DFT results

1. C2/c LiTa3O8(110) on R-3m RbDyO2(10-14): r2SCAN+rVV10 with HSE06 band edges (remark: 4f levels left out) barrier height for holes going from LiTa3O8 to RbDyO2 -2.72 eV, barrier height for electrons going from RbDyO2 to LiTa3O8 -2.85 eV
2. cubic La2O3(110) grown on cubic SiGe(110): r2SCAN+rVV10 with HSE06 band edges barrier height for holes going from La2O3 to SiGe -3.53 eV, barrier height for electrons going from SiGe to La2O3 0.374 eV
3. Cmcm YGe(010) on P-3m1 MgBr2(0001): r2SCAN+rVV10 shortest film–substrate distance 3.27 Å, interface dipole Δ 0.291 eV
4. body-centered cubic W(110)/α-CaF2(111) junction, lattice match 3: r2SCAN+rVV10 (remark: this method failed a lab check: work of separation) ideal work of separation 0.545 J/m²
5. cubic CoGa(110)/cubic CaO(100) junction: r2SCAN+rVV10 (remark: this method failed a lab check: work of separation) ideal work of separation 0.714 J/m²
6. cubic SrMg(100)/cubic SrS(100) junction: r2SCAN+rVV10 (remark: this method failed a lab check: work of separation) ideal work of separation 0.926 J/m²
7. spinel In2ZnO4 (Fd-3m): r2SCAN formation enthalpy -1.8 eV atom⁻¹
8. tetragonal BiOCl(001) grown on tetragonal CuBSe2(101): r2SCAN+rVV10 with HSE06 band edges barrier height for holes going from BiOCl to CuBSe2 -3.45 eV, barrier height for electrons going from CuBSe2 to BiOCl -2.43 eV
9. interface between a-La0.6Al0.4O1.09N0.27 and 4H-SiC: r2SCAN with hybrid band edges (remark: a learned potential made the glass) barrier height for holes going from 4H-SiC to La0.6Al0.4O1.09N0.27 0.856 eV
10. monoclinic V2O5(001)/orthorhombic MoO3(100) junction: r2SCAN+rVV10 ideal work of separation 0.158 J/m², shortest film–substrate distance 2.57 Å, interface dipole Δ -0.0423 eV
11. orthorhombic Sc2Te3(001) covered by hexagonal Ru(0001): r2SCAN+rVV10 with HSE06 band edges (remark: this method failed a lab check: a barrier's change between two metals on one substrate) ΦBn 0.154 eV, ΦBp 0.175 eV
12. tetragonal Ni3CoFe2Mn3 (P4mm): r2SCAN largest atom-resolved magnetic moment 3.77 μB, magnetization 2.30 T, absolute spin polarisation at the Fermi level 44 %, E(lowest non-FM order) − E(FM) 8 meV per magnetic atom
13. cubic YMg(100)/cubic ZnS(100) junction, lattice match 2: r2SCAN+rVV10 (remark: this method failed a lab check: work of separation) ideal work of separation 3.35 J/m²
14. junction between NaSbO3 and PbTiO3 (substrate: CaTiO3(001)): a dielectric-dependent hybrid + SOC (remark: this method failed a lab check: barrier for electrons) barrier height for electrons going from NaSbO3 to PbTiO3 0.654 eV
15. tetragonal MgF2(101)/orthorhombic PtF4(010) junction: r2SCAN+rVV10 ideal work of separation 0.452 J/m², shortest film–substrate distance 1.96 Å, interface dipole Δ -3.60 eV
16. PtSSe on ZrS2: r2SCAN+rVV10 with HSE06 band edges (remark: this method failed a lab check: barrier for holes) barrier height for holes going from ZrS2 to PtSSe -0.903 eV
17. monolayer WSe2 on Re(0001): r2SCAN+rVV10 with HSE06 band edges (remark: this method failed a lab check: a barrier's change between two contacts, against spectra) ΦBn 0.689 eV, ΦBp 1.06 eV
18. P3121 GaPO4(10-12) on P3121 GeO2(10-11): r2SCAN+rVV10 with HSE06 band edges barrier height for holes going from GaPO4 to GeO2 0.402 eV, barrier height for electrons going from GeO2 to GaPO4 1.68 eV
19. cubic NaCl(100) grown on tetragonal ThOSe(001): r2SCAN+rVV10 with HSE06 band edges barrier height for holes going from NaCl to ThOSe -2.32 eV, barrier height for electrons going from ThOSe to NaCl 3.06 eV
20. cubic CaTe(100) grown on cubic ZrO2(111): r2SCAN+rVV10 with HSE06 band edges barrier height for holes going from CaTe to ZrO2 3.34 eV, barrier height for electrons going from ZrO2 to CaTe 0.367 eV
21. Fm-3m BaS(100) on Fm-3m PbSe(100): r2SCAN+rVV10 with HSE06 band edges barrier height for holes going from BaS to PbSe -1.56 eV, barrier height for electrons going from PbSe to BaS 1.19 eV
22. orthorhombic AlGaN2(100) [wurtzite (11-20)] covered by NiAs-type RhTe(10-10): r2SCAN+rVV10 with HSE06 band edges (remark: this method failed a lab check: a barrier's change between two metals on one substrate) ΦBn 2.23 eV, ΦBp 2.16 eV
23. orthorhombic Al2NiDy (Cmcm), partner: Al(111): r2SCAN+rVV10 interfacial adhesion work W_adh with Al(111) at the r²SCAN+rVV10 level 2.50 J/m², wetting ratio with the aluminum (111) surface calculated using r2SCAN with the rVV10 van der Waals correction 1.14, Al(111) interface energy σ_int from r2SCAN+rVV10 0.39 J/m²
24. cubic Xe(110) grown on orthorhombic GeF2(011): r2SCAN+rVV10 with HSE06 band edges barrier height for holes going from Xe to GeF2 -0.669 eV, barrier height for electrons going from GeF2 to Xe 1.16 eV
25. B3 BeTe(110) covered by tetragonal MoSi2(110): r2SCAN+rVV10 with HSE06 band edges (remark: this method failed a lab check: a barrier's change between two metals on one substrate) ΦBn 1.51 eV, ΦBp 0.872 eV
26. cubic KBr(110)/orthorhombic BaSiN2(010) junction, lattice match 2: r2SCAN+rVV10 ideal work of separation 0.356 J/m², shortest film–substrate distance 2.78 Å, interface dipole Δ 0.716 eV
27. Fm-3m LiF(100) on Fm-3m Ar(100), fit 2: r2SCAN+rVV10 with HSE06 band edges barrier height for holes going from LiF to Ar 1.58 eV, barrier height for electrons going from Ar to LiF 3.02 eV
28. body-centered cubic Mo(100)/B1 MgO(100) junction, lattice match 2: r2SCAN+rVV10 (remark: this method failed a lab check: work of separation) ideal work of separation 1.34 J/m²
29. hexagonal Mg(0001)/B1 NdS(100) junction: r2SCAN+rVV10 ideal work of separation 0.801 J/m², shortest film–substrate distance 2.92 Å, Φ(Mg) − Φ(NdS) 1.47 eV
30. hexagonal Cr3Ta2Ge (P63/mmc): the RPA on formation and cohesion (on r2SCAN's orbitals) formation energy in the random phase approximation -0.30 eV atom⁻¹, E_coh (RPA) 5.45 eV atom⁻¹
31. monoclinic TaSb2(001)/hexagonal ZnO(11-20) junction: r2SCAN+rVV10 shortest film–substrate distance 1.98 Å, interface dipole Δ -0.851 eV
32. cubic Mg2Si(111) grown on monoclinic MnPS3(001): r2SCAN+rVV10 with HSE06 band edges barrier height for holes going from Mg2Si to MnPS3 1.80 eV, barrier height for electrons going from MnPS3 to Mg2Si -0.650 eV